According to rev-vdW-DF2, ordered Zn0.5Cd0.5Se [P4mm, No. 99] has an atomic volume of 25 Å^3/atom.
At the PET-OMat-S (machine-learned potential) level, NiCoGe2 [Pmc2_1, No. 26] ((100) plane strained biaxially by +0.75%) shows an atomic volume of 13 Å^3/atom.
At the PET-MAD-S 1.6 (machine-learned potential) level, CaSrSi [Pnma, No. 62] ((001) plane strained biaxially by +2%) shows an E(ε) − E(0) of 5.073 meV/atom and a half-trace of the in-plane stress tensor (compression negative) of 1.303 GPa.
According to rVV10, zinc blende magnesium monosulfide (remark: doubtful: it includes the strain energy of another functional's geometry) has a formation energy per atom of -1.6 eV atom⁻¹. Measurements on MgS (Fm-3m) find a formation enthalpy of -333 kJ/mol.
According to r2SCAN+rVV10, AlIn2B3N6 [P-6, No. 174] has an average electron effective mass of 0.63 m_0.
According to LAK, ordered Ba0.5Sr0.5Hf0.5Ti0.5O3 [F-43m, No. 216] has an atomic volume of 14 Å^3/atom.
According to r2SCANh, TiO2 [Pnma] has a calculated band gap of 4.3 eV. Experiment gives TiO2 (phase not stated) a band gap of 3.2 eV (bulk).
According to SevenNet-0 (machine-learned potential), ordered PbHgSe0.5Te1.5 [Pm, No. 6] has a bulk modulus K of 30 GPa.
At the rigid-ion Morse (force field) level, SnSiO4 [Pmn21] (Pm order with 33% unlike pairs) shows an atomic volume of 10 Å^3/atom.
According to LDA, WO2Cl [P4/mmm] (+0.8% biaxial strain in the (001) plane) (remark: doubtful) has a mean density of states in a window of roughly ±0.2 eV centred on EF of 0.328 states/eV per atom.
According to PBE, MnP-type nickel monosilicide [Pnma, No. 62] ((001) plane strained biaxially by +1.5%) has a mean density of states in a window of roughly ±0.2 eV centred on EF of 0.254 states/eV per atom.
According to MACE-MPA-0 (machine-learned potential), TiSiC2 [P3m1, No. 156] has an atomic volume of 12 Å^3/atom.
According to PET-OMat-S (machine-learned potential), ordered PtNiGe0.5Si1.5 [Pm, No. 6] (uniaxially strained by -1.5% along [100]) has an E(ε) − E(0) of 1.201 meV/atom and a stress along the uniaxial loading direction (positive for tension) of -1.868 GPa.
According to PBE, a sheet of WTiMoS6 (-1% uniaxial strain in its plane, at right angles to a shortest lattice vector) has an E(ε) − E(0) of 1.124 meV/atom and a uniaxial membrane stress (negative in compression) of -1.124 N/m.
According to PET-OMat-S (machine-learned potential), half-Heusler NiLuSb has a Voigt–Reuss–Hill shear modulus of 67.90 GPa, a polycrystalline Young's modulus (Hill) of 166.3 GPa, a C11 of 203.3 GPa, a C12 of 49.43 GPa, a C44 of 62.47 GPa and a Voigt-Reuss-Hill Poisson ratio ν_VRH of 0.225.
At the r2SCAN level, Rh2CuO4 [Fd-3m, No. 227] ((001) plane strained biaxially by +1%) shows a magnetization M of 0.1 μ_B/atom.
At the PET-OMAD-S (machine-learned potential) level, Mo4V [Fmmm, No. 69] shows a bulk modulus K of 243 GPa.
According to PBE, NbRuSr2O6 [I4/m, No. 87] ((001) plane strained biaxially by -0.8%) has a magnetization M of 0.1 μ_B/atom.
According to PBE, GaScYN3 [Imm2, No. 44] has a lowest q = 0 optical phonon frequency ν_opt (minus sign if imaginary) of -230.4 1/cm.
At the HSE06@PBE level, ordered W0.25Mo0.75Te2 [Pmm2, No. 25] shows a calculated band gap of 1.1 eV.
According to PBEsol, ordered Ga0.5Al0.5BN2 [Cm, No. 8] (uniaxially strained by -1.5% along [001]) has a lowest q = 0 optical phonon frequency ν_opt (minus sign if imaginary) of 188.9 1/cm, a direction-averaged optical dielectric constant of 5.127 and an orientationally averaged refractive index in the long-wavelength limit of 2.264.
According to r2SCAN, ZrTaSi2 [P4/mmm] has a formation energy per atom of -0.4 eV atom⁻¹.
According to PBEsol, ordered PbZr0.5Ti0.5O3 [I4/m, No. 87] (+3% biaxial strain parallel to (001), zero out-of-plane strain) has an average distance from each atom to its closest neighbor of 2.146 Å, a minimum first-shell coordination distance d_min of Pb of 2.700 Å and a longest Pb bond length in the first coordination shell of 3.095 Å.
According to LDA, Al5BN3As3 [Cm, No. 8] (at 3 GPa) (remark: doubtful: the average over energy may be far from the value at the Fermi level itself, and can even change the other way) has a mean density of states in a window of roughly ±0.4 eV centred on EF of 0.142 states/eV per atom.